reaction of In(CH$_{3}$O)$_{2}$Cl with CH$_{3}$OH to form In(CH$_{3}$O)$_{3}$ and HCl in the gas phase; collision-limit rate theory on ωB97M-V//ωB97X-D3(BJ) (remark: this method missed its lab check on rates; no saddle was found, and the real rate may be far lower); log10 of an upper bound on the rate constant in cm³ molecule⁻¹ s⁻¹ (100 °C, high-pressure limit): -23.6; log10 of an upper bound on the rate constant in cm³ molecule⁻¹ s⁻¹ (200 °C, high-pressure limit): -20.9; log10 of an upper bound on the rate constant in cm³ molecule⁻¹ s⁻¹ (300 °C, high-pressure limit): -19.1; log10 of an upper bound on the rate constant in cm³ molecule⁻¹ s⁻¹ (400 °C, high-pressure limit): -17.8
reaction of MoO(NH$_{2}$)$_{3}$Cl with NH$_{3}$ to form MoO(NH$_{2}$)$_{4}$ and HCl in the gas phase; collision-limit rate theory on r2SCAN-D4//ωB97X-D3(BJ) (remark: the same calculation in ωB97M-V missed its lab check on rates; no saddle was found, and the real rate may be far lower); log10 of an upper bound on the rate constant in cm³ molecule⁻¹ s⁻¹ (100 °C, high-pressure limit): -23.0; log10 of an upper bound on the rate constant in cm³ molecule⁻¹ s⁻¹ (200 °C, high-pressure limit): -20.1; log10 of an upper bound on the rate constant in cm³ molecule⁻¹ s⁻¹ (300 °C, high-pressure limit): -18.1; log10 of an upper bound on the rate constant in cm³ molecule⁻¹ s⁻¹ (400 °C, high-pressure limit): -16.7
reaction of TiH$_{3}$Br with H$_{2}$ to form TiH$_{4}$ and HBr in the gas phase; collision-limit rate theory on PW6B95-D3(BJ)//ωB97X-D3(BJ) (remark: the same calculation in ωB97M-V missed its lab check on rates; no saddle was found, and the real rate may be far lower); log10 of an upper bound on the rate constant in cm³ molecule⁻¹ s⁻¹ (100 °C, high-pressure limit): -37.5; log10 of an upper bound on the rate constant in cm³ molecule⁻¹ s⁻¹ (200 °C, high-pressure limit): -31.5; log10 of an upper bound on the rate constant in cm³ molecule⁻¹ s⁻¹ (300 °C, high-pressure limit): -27.5; log10 of an upper bound on the rate constant in cm³ molecule⁻¹ s⁻¹ (400 °C, high-pressure limit): -24.8
gas-phase abstraction MoH2(EtCp)2 + H → MoH(EtCp)2 + H2; collision theory for hard spheres 5 Å across (remark: not checked against measurements; no saddle was found, and the real rate may be far lower); log10 of an upper bound on the rate constant in cm³ molecule⁻¹ s⁻¹ (100 °C, high-pressure limit): -8.7; log10 of an upper bound on the rate constant in cm³ molecule⁻¹ s⁻¹ (200 °C, high-pressure limit): -8.6; log10 of an upper bound on the rate constant in cm³ molecule⁻¹ s⁻¹ (300 °C, high-pressure limit): -8.6; log10 of an upper bound on the rate constant in cm³ molecule⁻¹ s⁻¹ (400 °C, high-pressure limit): -8.5
insertion Ta(CH$_{3}$)$_{3}$Cl$_{2}$(g) + SiF$_{2}$(g) → Ta(SiClF$_{2}$)(CH$_{3}$)$_{3}$Cl(g); collision-limit rate theory on ωB97M-V//ωB97X-D3(BJ) (remark: this method missed its lab check on rates; no saddle was found, and the real rate may be far lower; may be far slower at low pressure); log10 of an upper bound on the rate constant in cm³ molecule⁻¹ s⁻¹ (100 °C, high-pressure limit): -9.5; log10 of an upper bound on the rate constant in cm³ molecule⁻¹ s⁻¹ (200 °C, high-pressure limit): -9.5; log10 of an upper bound on the rate constant in cm³ molecule⁻¹ s⁻¹ (300 °C, high-pressure limit): -9.5; log10 of an upper bound on the rate constant in cm³ molecule⁻¹ s⁻¹ (400 °C, high-pressure limit): -9.8
reaction of InCl$_{3}$ with CH$_{3}$CH$_{2}$OH to form In(CH$_{3}$CH$_{2}$O)Cl$_{2}$ and HCl in the gas phase; collision-limit rate theory on PW6B95-D3(BJ)//ωB97X-D3(BJ) (remark: the same calculation in ωB97M-V missed its lab check on rates; no saddle was found, and the real rate may be far lower); log10 of an upper bound on the rate constant in cm³ molecule⁻¹ s⁻¹ (100 °C, high-pressure limit): -20.9; log10 of an upper bound on the rate constant in cm³ molecule⁻¹ s⁻¹ (200 °C, high-pressure limit): -18.6; log10 of an upper bound on the rate constant in cm³ molecule⁻¹ s⁻¹ (300 °C, high-pressure limit): -17.1; log10 of an upper bound on the rate constant in cm³ molecule⁻¹ s⁻¹ (400 °C, high-pressure limit): -16.0
the gas-phase protolysis InF3 + (CH3)2NNH2 → In(CH3N(CH3)NH)F2 + HF; collision-limit rate theory on ωB97M-V//ωB97X-D3(BJ) (remark: this method missed its lab check on rates; no saddle was found, and the real rate may be far lower; the pair may be trapped as a complex); log10 of an upper bound on the rate constant in cm³ molecule⁻¹ s⁻¹ (100 °C, high-pressure limit): -12.4; log10 of an upper bound on the rate constant in cm³ molecule⁻¹ s⁻¹ (200 °C, high-pressure limit): -12.0; log10 of an upper bound on the rate constant in cm³ molecule⁻¹ s⁻¹ (300 °C, high-pressure limit): -11.7; log10 of an upper bound on the rate constant in cm³ molecule⁻¹ s⁻¹ (400 °C, high-pressure limit): -11.5
the gas-phase protolysis Zr(NH2)3Cl + NH3 → Zr(NH2)4 + HCl; collision-limit rate theory on CCSD(T)//ωB97X-D3(BJ) (remark: the same calculation in ωB97M-V missed its lab check on rates; no saddle was found, and the real rate may be far lower); log10 of an upper bound on the rate constant in cm³ molecule⁻¹ s⁻¹ (100 °C, high-pressure limit): -24.6; log10 of an upper bound on the rate constant in cm³ molecule⁻¹ s⁻¹ (200 °C, high-pressure limit): -21.3; log10 of an upper bound on the rate constant in cm³ molecule⁻¹ s⁻¹ (300 °C, high-pressure limit): -19.1; log10 of an upper bound on the rate constant in cm³ molecule⁻¹ s⁻¹ (400 °C, high-pressure limit): -17.5
gas-phase protolysis Co(tmeda)Cl2 + CH3CH(CH3)OH → Co(CH3CH(CH3)O)(tmeda)Cl + HCl, tmeda: tetramethylethylenediamine; collision-limit rate theory on ωB97M-V//ωB97X-D3(BJ) (remark: this method missed its lab check on rates; no saddle was found, and the real rate may be far lower); log10 of an upper bound on the rate constant in cm³ molecule⁻¹ s⁻¹ (100 °C, high-pressure limit): -23.7; log10 of an upper bound on the rate constant in cm³ molecule⁻¹ s⁻¹ (200 °C, high-pressure limit): -21.1; log10 of an upper bound on the rate constant in cm³ molecule⁻¹ s⁻¹ (300 °C, high-pressure limit): -19.4; log10 of an upper bound on the rate constant in cm³ molecule⁻¹ s⁻¹ (400 °C, high-pressure limit): -18.2
reaction of Sn(NH$_{2}$)Cl with NH$_{3}$ to form Sn(NH$_{2}$)$_{2}$ and HCl in the gas phase; collision-limit rate theory on PBE0-D3(BJ)//ωB97X-D3(BJ) (remark: the same calculation in ωB97M-V missed its lab check on rates; no saddle was found, and the real rate may be far lower); log10 of an upper bound on the rate constant in cm³ molecule⁻¹ s⁻¹ (100 °C, high-pressure limit): -24.3; log10 of an upper bound on the rate constant in cm³ molecule⁻¹ s⁻¹ (200 °C, high-pressure limit): -21.2; log10 of an upper bound on the rate constant in cm³ molecule⁻¹ s⁻¹ (300 °C, high-pressure limit): -19.0; log10 of an upper bound on the rate constant in cm³ molecule⁻¹ s⁻¹ (400 °C, high-pressure limit): -17.5
homogeneous gas reaction in which Sc(C$_{2}$H$_{5}$)$_{2}$Cl and Zn(C$_{2}$H$_{5}$)$_{2}$ swap ligands to yield Sc(C$_{2}$H$_{5}$)$_{3}$ and Zn(C$_{2}$H$_{5}$)Cl; collision-limit rate theory on ωB97M-V//ωB97X-D3(BJ) (remark: not checked against measurements; no saddle was found, and the real rate may be far lower); log10 of an upper bound on the rate constant in cm³ molecule⁻¹ s⁻¹ (100 °C, high-pressure limit): -20.5; log10 of an upper bound on the rate constant in cm³ molecule⁻¹ s⁻¹ (200 °C, high-pressure limit): -18.1; log10 of an upper bound on the rate constant in cm³ molecule⁻¹ s⁻¹ (300 °C, high-pressure limit): -16.5; log10 of an upper bound on the rate constant in cm³ molecule⁻¹ s⁻¹ (400 °C, high-pressure limit): -15.3
reaction of ScH$_{2}$Br with H$_{2}$ to form ScH$_{3}$ and HBr in the gas phase; collision-limit rate theory on ωB97M-V//ωB97X-D3(BJ) (remark: this method missed its lab check on rates; no saddle was found, and the real rate may be far lower); log10 of an upper bound on the rate constant in cm³ molecule⁻¹ s⁻¹ (100 °C, high-pressure limit): -39.0; log10 of an upper bound on the rate constant in cm³ molecule⁻¹ s⁻¹ (200 °C, high-pressure limit): -32.6; log10 of an upper bound on the rate constant in cm³ molecule⁻¹ s⁻¹ (300 °C, high-pressure limit): -28.5; log10 of an upper bound on the rate constant in cm³ molecule⁻¹ s⁻¹ (400 °C, high-pressure limit): -25.6
gas-phase ligand transfer Ta(N(CH$_{3}$)$_{2}$)5 + Al(CH$_{3}$)$_{3}$ -> Ta(N(CH$_{3}$)$_{2}$)4(CH$_{3}$) + Al(N(CH$_{3}$)$_{2}$)(CH$_{3}$)$_{2}$; collision-limit rate theory on r2SCAN-D4//ωB97X-D3(BJ) (remark: not checked against measurements; no saddle was found, and the real rate may be far lower); log10 of an upper bound on the rate constant in cm³ molecule⁻¹ s⁻¹ (100 °C, high-pressure limit): -9.6; log10 of an upper bound on the rate constant in cm³ molecule⁻¹ s⁻¹ (200 °C, high-pressure limit): -9.5; log10 of an upper bound on the rate constant in cm³ molecule⁻¹ s⁻¹ (300 °C, high-pressure limit): -9.5; log10 of an upper bound on the rate constant in cm³ molecule⁻¹ s⁻¹ (400 °C, high-pressure limit): -9.4
homogeneous gas reaction in which HfH$_{3}$I and SiH$_{4}$ swap ligands to yield HfH$_{4}$ and SiH$_{3}$I; collision-limit rate theory on ωB97M-V//ωB97X-D3(BJ) (remark: not checked against measurements; no saddle was found, and the real rate may be far lower); log10 of an upper bound on the rate constant in cm³ molecule⁻¹ s⁻¹ (100 °C, high-pressure limit): -27.2; log10 of an upper bound on the rate constant in cm³ molecule⁻¹ s⁻¹ (200 °C, high-pressure limit): -23.4; log10 of an upper bound on the rate constant in cm³ molecule⁻¹ s⁻¹ (300 °C, high-pressure limit): -21.0; log10 of an upper bound on the rate constant in cm³ molecule⁻¹ s⁻¹ (400 °C, high-pressure limit): -19.2
reaction of W(CH$_{3}$O)$_{3}$Cl$_{2}$ with CH$_{3}$OH to form W(CH$_{3}$O)$_{4}$Cl and HCl in the gas phase; collision-limit rate theory on r2SCAN-D4//ωB97X-D3(BJ) (remark: the same calculation in ωB97M-V missed its lab check on rates; no saddle was found, and the real rate may be far lower; a second search found a slower path, over a saddle; strong spin-orbit coupling is left out); log10 of an upper bound on the rate constant in cm³ molecule⁻¹ s⁻¹ (100 °C, high-pressure limit): -12.7; log10 of an upper bound on the rate constant in cm³ molecule⁻¹ s⁻¹ (200 °C, high-pressure limit): -12.2; log10 of an upper bound on the rate constant in cm³ molecule⁻¹ s⁻¹ (300 °C, high-pressure limit): -11.9; log10 of an upper bound on the rate constant in cm³ molecule⁻¹ s⁻¹ (400 °C, high-pressure limit): -11.7
gas-phase conversion of InCl2F to InClF2 via protonolysis by HF with release of HCl; collision-limit rate theory on PW6B95-D3(BJ)//ωB97X-D3(BJ) (remark: the same calculation in ωB97M-V missed its lab check on rates; no saddle was found, and the real rate may be far lower); log10 of an upper bound on the rate constant in cm³ molecule⁻¹ s⁻¹ (100 °C, high-pressure limit): -17.3; log10 of an upper bound on the rate constant in cm³ molecule⁻¹ s⁻¹ (200 °C, high-pressure limit): -15.6; log10 of an upper bound on the rate constant in cm³ molecule⁻¹ s⁻¹ (300 °C, high-pressure limit): -14.4; log10 of an upper bound on the rate constant in cm³ molecule⁻¹ s⁻¹ (400 °C, high-pressure limit): -13.6
the gas-phase ligand exchange Ti(CH3)2Br2 + Al(CH3)3 → Ti(CH3)3Br + Al(CH3)2Br; collision-limit rate theory on PBE0-D3(BJ)//ωB97X-D3(BJ) (remark: not checked against measurements; no saddle was found, and the real rate may be far lower); log10 of an upper bound on the rate constant in cm³ molecule⁻¹ s⁻¹ (100 °C, high-pressure limit): -11.4; log10 of an upper bound on the rate constant in cm³ molecule⁻¹ s⁻¹ (200 °C, high-pressure limit): -10.8; log10 of an upper bound on the rate constant in cm³ molecule⁻¹ s⁻¹ (300 °C, high-pressure limit): -10.5; log10 of an upper bound on the rate constant in cm³ molecule⁻¹ s⁻¹ (400 °C, high-pressure limit): -10.2
homogeneous gas reaction in which HfHCl$_{3}$ and BH$_{3}$ swap ligands to yield HfH$_{2}$Cl$_{2}$ and BH$_{2}$Cl; collision-limit rate theory on PW6B95-D3(BJ)//ωB97X-D3(BJ) (remark: not checked against measurements; no saddle was found, and the real rate may be far lower; the pair may be trapped as a complex); log10 of an upper bound on the rate constant in cm³ molecule⁻¹ s⁻¹ (100 °C, high-pressure limit): -23.9; log10 of an upper bound on the rate constant in cm³ molecule⁻¹ s⁻¹ (200 °C, high-pressure limit): -20.6; log10 of an upper bound on the rate constant in cm³ molecule⁻¹ s⁻¹ (300 °C, high-pressure limit): -18.3; log10 of an upper bound on the rate constant in cm³ molecule⁻¹ s⁻¹ (400 °C, high-pressure limit): -16.8
gas-phase ligand exchange Nb((CH3)3CN)(N(CH3)2)3 + AlH(CH3)2 → NbH((CH3)3CN)(N(CH3)2)2 + Al(N(CH3)2)(CH3)2; collision theory for hard spheres 5 Å across (remark: not checked against measurements; no saddle was found, and the real rate may be far lower; the pair may be trapped as a complex); log10 of an upper bound on the rate constant in cm³ molecule⁻¹ s⁻¹ (100 °C, high-pressure limit): -9.5; log10 of an upper bound on the rate constant in cm³ molecule⁻¹ s⁻¹ (200 °C, high-pressure limit): -9.5; log10 of an upper bound on the rate constant in cm³ molecule⁻¹ s⁻¹ (300 °C, high-pressure limit): -9.4; log10 of an upper bound on the rate constant in cm³ molecule⁻¹ s⁻¹ (400 °C, high-pressure limit): -9.4
the gas-phase protolysis Al(OH)2F + H2O → Al(OH)3 + HF; collision-limit rate theory on ωB97M-V//ωB97X-D3(BJ) (remark: this method missed its lab check on rates; no saddle was found, and the real rate may be far lower); log10 of an upper bound on the rate constant in cm³ molecule⁻¹ s⁻¹ (100 °C, high-pressure limit): -16.4; log10 of an upper bound on the rate constant in cm³ molecule⁻¹ s⁻¹ (200 °C, high-pressure limit): -15.0; log10 of an upper bound on the rate constant in cm³ molecule⁻¹ s⁻¹ (300 °C, high-pressure limit): -14.1; log10 of an upper bound on the rate constant in cm³ molecule⁻¹ s⁻¹ (400 °C, high-pressure limit): -13.4
the gas-phase ligand exchange AlF3 + Ga(CH3)3 → Al(CH3)F2 + Ga(CH3)2F; collision-limit rate theory on PW6B95-D3(BJ)//ωB97X-D3(BJ) (remark: not checked against measurements; no saddle was found, and the real rate may be far lower; the pair may be trapped as a complex); log10 of an upper bound on the rate constant in cm³ molecule⁻¹ s⁻¹ (100 °C, high-pressure limit): -12.4; log10 of an upper bound on the rate constant in cm³ molecule⁻¹ s⁻¹ (200 °C, high-pressure limit): -11.5; log10 of an upper bound on the rate constant in cm³ molecule⁻¹ s⁻¹ (300 °C, high-pressure limit): -10.9; log10 of an upper bound on the rate constant in cm³ molecule⁻¹ s⁻¹ (400 °C, high-pressure limit): -10.5
gas-phase reaction between MoCl$_{5}$ and GeH$_{3}$ yielding MoCl$_{4}$ and GeH$_{3}$Cl by abstraction; collision theory for hard spheres 5 Å across (remark: not checked against measurements; no saddle was found, and the real rate may be far lower); log10 of an upper bound on the rate constant in cm³ molecule⁻¹ s⁻¹ (100 °C, high-pressure limit): -9.5; log10 of an upper bound on the rate constant in cm³ molecule⁻¹ s⁻¹ (200 °C, high-pressure limit): -9.5; log10 of an upper bound on the rate constant in cm³ molecule⁻¹ s⁻¹ (300 °C, high-pressure limit): -9.4; log10 of an upper bound on the rate constant in cm³ molecule⁻¹ s⁻¹ (400 °C, high-pressure limit): -9.4
homogeneous gas reaction in which NbHF$_{4}$ and AlH$_{3}$ swap ligands to yield NbH$_{2}$F$_{3}$ and AlH$_{2}$F; collision-limit rate theory on PBE0-D3(BJ)//ωB97X-D3(BJ) (remark: not checked against measurements; no saddle was found, and the real rate may be far lower; the pair may be trapped as a complex); log10 of an upper bound on the rate constant in cm³ molecule⁻¹ s⁻¹ (100 °C, high-pressure limit): -9.4; log10 of an upper bound on the rate constant in cm³ molecule⁻¹ s⁻¹ (200 °C, high-pressure limit): -9.3; log10 of an upper bound on the rate constant in cm³ molecule⁻¹ s⁻¹ (300 °C, high-pressure limit): -9.3; log10 of an upper bound on the rate constant in cm³ molecule⁻¹ s⁻¹ (400 °C, high-pressure limit): -9.2
gas-phase oxidative addition RhCp(CO) + PH3 → RhH(PH2)Cp(CO); collision theory for hard spheres 5 Å across (remark: not checked against measurements; no saddle was found, and the real rate may be far lower; may be far slower at low pressure); log10 of an upper bound on the rate constant in cm³ molecule⁻¹ s⁻¹ (100 °C, high-pressure limit): -9.4; log10 of an upper bound on the rate constant in cm³ molecule⁻¹ s⁻¹ (200 °C, high-pressure limit): -9.3; log10 of an upper bound on the rate constant in cm³ molecule⁻¹ s⁻¹ (300 °C, high-pressure limit): -9.3; log10 of an upper bound on the rate constant in cm³ molecule⁻¹ s⁻¹ (400 °C, high-pressure limit): -9.3